Simulation summary

According to ωB97M-V/SMD//B3LYP-D4, Si-N scission by HF with H3O⁺ (aqueous, H-rich nitride or polysilazane cluster model SiH2(NH2)-NHSiH3) (with 3 extra water molecules treated explicitly, 1 mol L⁻¹ preassembled etchant, via an associative pathway) (remark: this method missed its lab check) has a ΔEel(TS4, H transfer) vs. separated reactants of -147.8 kJ mol⁻¹, an electronic energy of INT4 (adduct) relative to the separated reactants of -170.9 kJ mol⁻¹ and an electronic energy ΔE of the product complex referenced to the free reactants of -188.3 kJ mol⁻¹. According to ωB97M-V/SMD//B3LYP-D4, the reaction Si(GeH3)F2-H + F⁻ (Si-H cleavage, aqueous, SiGe cluster model) (with 3 extra explicit water molecules and 1 M etchant, via an associative route) (remark: this method missed its lab check) has an electronic energy of the fourth transition state relative to the separated reactants (Si-H breaks and 3 H transfers) of 1.6 kJ/mol and an electronic energy ΔE of the product complex referenced to the free reactants of -152.9 kJ mol⁻¹. At the ωB97M-V/SMD//B3LYP-D4 level, F⁻-induced Ge–Sn bond scission in the GeSn model cluster GeF3-SnH3 in water (with 3 extra explicit water molecules and 1 M etchant, via an associative route) (remark: this method missed its lab check) shows an electronic energy of the fourth transition state relative to the separated reactants (Ge-O forms) of 52.7 kJ/mol, an electronic energy of the fourth intermediate relative to the separated reactants (with the bond broken and a new group on the center) of -0.6 kJ/mol, an electronic energy of the fifth transition state relative to the separated reactants (2 H transfers) of 35.0 kJ/mol and an electronic energy ΔE of the product complex referenced to the free reactants of -74.7 kJ mol⁻¹. At the ωB97M-V/SMD//B3LYP-D4 level, H3O⁺-assisted cleavage of the Si–N bond by HF in water for the Si(CH3)(NH2)2-NHSiH3 cluster model of SiCN (with 3 extra water molecules treated explicitly, 1 mol L⁻¹ preassembled etchant, via an associative pathway) (remark: this method missed its lab check; no saddle was found, so a constrained structure stands in for it) shows an E_elec rel. to isolated reactants (TS4, Si-N breaking) of -129.3 kJ mol⁻¹. According to ωB97M-V/SMD//B3LYP-D4, the Si–O bond-breaking reaction SiF3-OGe(OH)3 + F⁻ in water (SiGe oxide cluster model) (with 3 extra explicit water molecules and 1 M etchant, via an associative route) (remark: this method missed its lab check) has an E_elec rel. to isolated reactants (TS4, Si-O breaking) of -103.4 kJ mol⁻¹ and an electronic energy ΔE of the product complex referenced to the free reactants of -117.4 kJ mol⁻¹. At the ωB97M-V/SMD//B3LYP-D4 level, the splitting of NbO(OH)2-ONbO(OH)2 (Nb2O5 model cluster) at the Nb–O bond by H2O2 (its O–O bond remaining unbroken) under aqueous conditions (3 additional explicit waters, etchant concentration 1 mol/L, via initial coordination of the entering group to the metal) (remark: this method missed its lab check; no saddle was found, so a constrained structure stands in for it; includes the metal's uptake of water; the metal may hold too few waters; forms with a further bridge, which can be much lower, were left out) shows an E_elec rel. to isolated reactants (TS4, Nb-O breaking) of -76.7 kJ mol⁻¹. According to ωB97M-V/SMD//B3LYP-D4, the oxidative attack of aqueous H2O2, accompanied by the F⁻ ion, on the Ge–Si bond of the SiGe model cluster Ge(SiH3)(OH)2-SiH3 (extra explicit H2O: 3, etchant: 1 M and preassociated, oxidation: multistep) (remark: this method missed its lab check) has an electronic energy of the fourth transition state relative to the separated reactants (Ge-O forms, O-O breaks and 2 H transfers) of 11.7 kJ/mol and an electronic energy ΔE of the product complex referenced to the free reactants of -509.7 kJ mol⁻¹. According to ωB97M-V/SMD//B3LYP-D4, the aqueous cleavage of the Ge-Si bond of GeHF2-SiH3 (a cluster model of SiGe) by F⁻ (3 further explicit waters, etchant at 1 mol/L, associative path) (remark: this method missed its lab check) has an electronic energy of the fourth transition state relative to the separated reactants (2 H transfers) of 79.1 kJ/mol and an electronic energy ΔE of the product complex referenced to the free reactants of -91.1 kJ mol⁻¹.